Simulation summary

Within HSE06, monoclinic silver palladium bromide Ag₂PdBr₆ (C2/m, No. 12) is found to have a calculated band-gap energy of 0.54 eV.